Bi2S2Se [P2/m] by HSE06@PBE → calculated band gap 0.75 eV